When the gas-phase dissociative electron attachment e⁻ + AsH(iPr) → As(iPr)⁻ + H is calculated with CCSD(T)//ωB97X-D3(BJ) (remark: not checked against measurements), the thermochemical threshold energy at 0 K is 2.02 eV.

We ran r2SCAN on r2SCAN+rVV10 geometries on an F atom (in FN; bonded to N) of reacted NF3 (split into FN (on Si) and 2 × F (on Si)) on Si(100)-(2×1), with one H on each dimer atom (coverage 0.85 per nm²) (remark: other products may be lower; less sure, as electrons probably drifted into a level that the hole pulls down) and found that its Bader charge of F (with the core hole, counting its charge) is 0.11 e and its adsorbate's gain of Bader electrons with the core hole (which overstates the charge transfer) is 0.57.

When a C atom (bonded to O and Co; one of 2 alike) of gaseous dicarbonyl(cyclopentadienyl)cobalt (CoCp(CO)2) (isolated molecular species) is calculated with r2SCAN+rVV10, the bond length C-O is 1.15 Å and the bond length C-Co is 1.71 Å.

We ran ωB97X-D3(BJ) on gaseous IrO2H2 (name: dihydridodioxoiridium) and found that its Ir-O distance (center to ligand) is 1.708 Å, its Ir-H distance (center to ligand) is 1.565 Å, its H-Ir-H angle is 86 degrees, its H-Ir-O angle is 108 degrees and its O-Ir-O angle is 131 degrees.

When the etch step (*O)3Si(OH) + HF(g) + H2O(g) → (*O)2SiF(OH) + *OH + H2O(g) (HF breaking the Si-O back bond, with H2O as the proton's relay) on amorphous SiO2 with 1.4 free OH per nm² (at the Si that starts bonded to O at 1.62, O at 1.63, O at 1.65 and O at 1.66 Å, whose 1.66 Å bond breaks, 1.45 nm² cell) is calculated with RPBE//r2SCAN+rVV10 (remark: r2SCAN+rVV10 missed its lab check on barriers; one patch of a glass that a learned potential made; one site of one small amorphous model; the surface is metastable, as it has a lower form), the transition-state energy (relative to the separated reactants) is 0.45 eV and the reverse barrier (from the adsorbed products) is 2.00 eV.

When the N self-interstitial in β-Si3N4 (space group P63/m, No. 176) (charge -2, spin 1/2, about C1 symmetry, nucleus: N with 3 Si at 1.70 to 1.83 Å, 2.3 Å from the atom with the most spin) is calculated with HSE06 (remark: this charge is never the stable one), the net p spin on the atom (in its PAW sphere) is 0.060 electrons.

We ran a collision-limit estimate on ωB97M-V//PBE0-D3(BJ) on the gas-phase reaction Al(dmap)3 → Al(dmap)2 + dmap (dmap: 1-dimethylamino-2-propoxo) (remark: not checked against measurements) and found that its log10 of an upper bound on the high-pressure rate constant in s⁻¹ (200 °C) is -36.9, its log10 of an upper bound on the high-pressure rate constant in s⁻¹ (300 °C) is -26.7 and its log10 of an upper bound on the high-pressure rate constant in s⁻¹ (400 °C) is -19.5.

We ran transition-state theory on rev-vdW-DF2//r2SCAN+rVV10 on the reaction Mo(CO)6 → Mo(CO)5* + CO* at a full inhibitor layer of octylphosphonic acid (bound by OctPO3H2 → PC8H18O3* + ½ H2; 5.4 per nm²) on bare W(110) (1.48 nm² cell, gas at 10 Pa) (remark: not checked against measurements; from a constrained structure, not a true saddle; the final products' energy is unknown; the inhibitors move aside, over an unknown barrier; with estimated vibrations) and found that its log10 of the net rate per site in s⁻¹, ignoring competing reactions (150 °C) is -107.5, its log10 of the net rate per site in s⁻¹, ignoring competing reactions (250 °C) is -87.5 and its log10 of the net rate per site in s⁻¹, ignoring competing reactions (350 °C) is -73.8.

When the reaction AlH* + F* + SiH4(g) → AlH2* + SiH3F(g) at a top Al atom (originally bonded to 2 O and 2 F) on amorphous Al2O3 with 7.2 F per nm² (1.11 nm² cell) is calculated with HSE06-D3(BJ)//r2SCAN+rVV10 (remark: not checked against measurements; a state may be metastable; one patch of a glass that a learned potential made; the surface is metastable, as it has a lower form), the reaction energy of the ligand's uptake is 0.95 eV.

When Si(OEt)4 adsorbed on bare rutile SnO2(110) (adsorbed as the whole molecule, 0.78 per square nanometre) is calculated with r2SCAN+rVV10 (remark: at best metastable, as a reacted form is lower in r2SCAN+rVV10), the shortest bond from adsorbate O to surface Sn is 2.27 Å, the largest change in C-O bond length on adsorption is 0.068 Å and the largest change in Si-O bond length on adsorption is 0.061 Å.

When the (-211) twin boundary in monoclinic HfO2 is calculated with r2SCAN (remark: not checked against measurements), the work of separation is 1.65 J/m².

When H at the coherent interface of Rh(111) with Ru(0001) (one solute atom per 0.75 nm², matched at 1:1 surface cells, rotated by 0°, Ru strained by -0.6% and -0.6%) is calculated with PBEsol (remark: the same calculation in r2SCAN missed its lab check; an idealized interface, with no sites tried inside the Ru; the conductor would break within itself first), the Rice-Wang change in the work of separation per solute atom (negative if embrittling) (solute on the Rh fracture surface) is -0.77 eV.

We ran PBEsol ΔSCF on r2SCAN geometries on a Si–O defect pair (Si_Hf–O_i) in HfZrO4 (space group Pc, No. 7) (polar orthorhombic phase, Hf and Zr in alternate (001) planes, charge 0, atom: O with 1 O at 1.44 Å, 1 Si at 1.74 Å and 1 Zr at 2.80 Å, part of the defect) (remark: such values missed their lab check) and found that its core-level O 1s binding-energy shift (relative to the mean over O's sites in the perfect crystal) is 1.75 eV.

We ran RPBE//rev-vdW-DF2 on the reaction Ru(C6H6)(tmm)(g) + 8 N2O(g) → Ru(s) + C6H6(g) + 4 CO2(g) + 3 H2(g) + 8 N2(g) (tmm: trimethylenemethane) (remark: this method missed its lab check, putting depositions too far uphill) and found that its electronic reaction energy is -20.36 eV, its reaction free energy with each gas at 1 bar (200 °C) is -25.86 eV, its reaction free energy with each gas at 1 bar (300 °C) is -26.83 eV and its reaction free energy with each gas at 1 bar (400 °C) is -27.81 eV.

When an O vacancy in amorphous InGaZnO4 of low density (5.53 g/cm³) (168-atom sample no. 3) is calculated with HSE06 (remark: a learned potential made the glass; not checked against measurements; corrected for the glass's own relaxation), the long-range migration barrier from the deepest site (charge +2) is 1.26 eV.

When the reaction Mo(PhEt)* + O* → Mo(cyclo[C(CHCH3)CHCHCHCHCH])* + OH* on Mo(321) (PhEt: ethylbenzene) is calculated with harmonic transition-state theory on r2SCAN+rVV10//rev-vdW-DF2 (remark: the same calculation in rev-vdW-DF2 missed its lab check on barriers), the log10 of the forward rate constant in s⁻¹ (200 °C, per site at unit coverages) is -4.5, the log10 of the forward rate constant in s⁻¹ (300 °C, per site at unit coverages) is -1.4, the log10 of the forward rate constant in s⁻¹ (400 °C, per site at unit coverages) is 0.8 and the log10 of the backward rate constant in s⁻¹ (300 °C, per site at unit coverages) is 0.8.

We ran r2SCAN on an O vacancy occupied by a single H atom in amorphous In-Ga-Zn-O (In:Ga:Zn = 2:1:1) (q = +1, H bound to Zn (1.70 Å), In (2.08 Å) and In (2.17 Å), with its nearest O at 2.59 Å) (remark: a learned potential made the glass; this method's wavenumbers just missed their lab check) and found that its highest harmonic wavenumber of H is 1425 cm-1 and its Bader charge of H is -0.51 e.

When the aqueous reaction Hf(OH)3-OSi(OH)3 + HF (Hf–O cleavage, Hf silicate cluster model) (explicit solvation by 3 further H2O, 1 mol dm⁻³ etchant, mechanism in which the metal first coordinates the new ligand) is calculated with PBE0-D3(BJ)/SMD//B3LYP-D4 (remark: this method missed its lab check; the metal has fewer neighbors than in many solids, so may react far more easily than its film; the metal may hold too few waters; ωB97M-V's barriers on metals are below measured ones; forms with a further bridge, which can be much lower, were left out), the Gibbs energy barrier at 25 °C (largest rise from the reactants or any minimum reached first) is 54.3 kJ/mol and the log10 of the Eyring rate per bond in s⁻¹ (25 °C, 1 mol/L of etchant) is 3.3.

We ran r2SCAN+rVV10//rev-vdW-DF2 on the Al(CH3)3Cl* + Ta(CH3)3Cl* → Ta(CH3)4Cl* + Al(CH3)2Cl* step on the (110) surface of Al3Ta with Al termination (remark: the same calculation in rev-vdW-DF2 missed its lab check; only an estimate, as no saddle converged) and found that its activation barrier from the separately adsorbed reactants is 1.41 eV.

We ran r2SCAN+rVV10 on a shorted capacitor of tetragonal (P4mm) BaTiO3 (001) between SrO-ended SrRuO3(001) electrodes (17 cation planes thick, ending in TiO2, cubic perovskite SrRuO3 strained to fit the film, abrupt single-domain model, with Al in place of all the outermost cations at its top interface, polarized toward the top interface) (remark: not checked against measurements; sensitive to spin) and found that its electric displacement field in the film's middle is 34.3 μC/cm².

When an isolated pair of neutral Mo and Sn atoms (lowest electronic state found, head-on collision, by centre-of-mass energy) is calculated with scalar-relativistic Hartree-Fock (remark: not checked against measurements), the distance of closest approach (at 1000 eV) is 0.704 Å and the distance of closest approach (at 3000 eV) is 0.502 Å.

When one Ne atom in organosilicate glass (SiCOH) with CH3/Si = 2/3 (Si27C18O45H54 model) (at rest in the deepest energy well of a single cell, centered 3.18 Å from the closest atom of the undisturbed matrix, with a closest contact of 3.13 Å between Ne and H) is calculated with r2SCAN+rVV10 (remark: the glass is a bond-switching model), the harmonic wavenumber of the guest with the glass held still (highest mode) is 40 cm-1 and the harmonic wavenumber of the guest with the glass held still (2nd highest mode) is 40 cm-1.

We ran scalar-relativistic r2SCAN on a pair of neutral H atoms in vacuum (lowest-energy electronic state found) and found that its highest occupied orbital energy (0.05 Å apart) is -16.38 eV, its highest occupied orbital energy (0.07 Å apart) is -16.24 eV, its highest occupied orbital energy (0.1 Å apart) is -16.00 eV, its highest occupied orbital energy (0.125 Å apart) is -15.77 eV, its highest occupied orbital energy (0.15 Å apart) is -15.53 eV and its highest occupied orbital energy (0.2 Å apart) is -15.02 eV.

We ran r2SCAN+rVV10 on a freestanding (101)-oriented tetragonal HfO2 (P42/nmc) thin film with a thickness of 6 cation layers (Ca one cation layer below the outermost, 1 Ca-for-Hf substitution and 1 missing O per 45 Å² cell, nothing adsorbed, axes of the 3.6 × 3.6 × 5.2 Å cell) (remark: this method missed its lab check; the doped film is only metastable; the doped film is only metastable with the dopants in the middle) and found that its segregation energy from the film's middle (negative if favorable) is -0.821 eV per Ca.